Simulation summary

Calculations on rutile-type silicon dioxide with PBE (remark: doubtful: it includes the strain energy of another functional's geometry) yield an energy relative to the Cc phase of 48.04 meV/atom.